{"compound": "ordered Sn0.5Si2.5N4", "space_group": "R-3m, rhombohedral", "method": "PET-OMat-S (machine-learned potential)", "cell volume per atom [Å^3/atom]": 9.3}
{"compound": "WMoSiN", "space_group": "R3m, rhombohedral", "system": "at 1.5 GPa", "method": "DFT-PBEsol", "unit-cell parameter a [Å]": 2.815, "length of lattice vector c [Å]": 21.13, "mass density [g/cm^3]": 11.05, "mean nearest-neighbor separation [Å]": 2.271, "average nearest-neighbor distance at the 3-coordinate W site [Å]": 2.136}
{"compound": "TiWAl", "space_group": "Fmm2, orthorhombic", "system": "uniaxial [010] strain of -0.8%", "method": "PET-MAD-S 1.6 (machine-learned potential)", "cell volume per atom [Å^3/atom]": 15.9}
{"compound": "ordered TiGa0.5Al0.5", "space_group": "Cmmm, orthorhombic", "system": "uniaxial [010] strain of +1.5%", "method": "DFT-PBE", "longest Al bond length in the first coordination shell [Å]": 2.850, "mean transverse strain ε_trans [%]": -0.475}
{"compound": "ZrSn2SiO8", "space_group": "C2/m, monoclinic", "method": "HSE06@PBE", "calculated energy band gap [eV]": 3.92}
{"compound": "Sr2NdIn", "space_group": "Fm-3m, cubic", "method": "DFT-r2SCAN", "magnetization M [μB per atom]": 1.24}
{"compound": "Sn3Se5S", "system": "sheet, +1% biaxial strain in its plane", "method": "DFT-PBEsol", "remark": "doubtful", "valence band maximum below the vacuum level [eV]": 6.14}
{"compound": "rutile TiO2", "system": "+1% (001) biaxial strain", "method": "DFT-PBEsol", "remark": "without LO-TO splitting", "top zone-centre optical mode [cm⁻¹]": 777, "measured": "unstrained TiO2 (rutile, P42/mnm): highest zone-centre phonon = 826 cm⁻¹ (B2g, highest Raman-active mode)"}
{"compound": "In2ZnF4", "space_group": "I4/mmm, tetragonal", "method": "DFT-HSE06", "calculated smallest direct gap [eV]": 3.533}
{"compound": "KTiOTe", "space_group": "Pmm2, orthorhombic", "method": "DFT-r2SCAN", "magnetization M [μB per atom]": 0.26}
{"compound": "MgGeP2", "space_group": "I-42d", "method": "PBE+U", "cell volume per atom [Å^3/atom]": 22.7}
{"compound": "ordered Si0.5Ge0.5", "space_group": "Imm2, orthorhombic", "method": "GFN1-xTB (tight binding)", "bulk modulus [GPa]": 77}